{"compound": "Ca3In6Bi2Sb", "space_group": "C2/m", "method": "PET-OMat-S (machine-learned potential)", "incompressibility [GPa]": 35}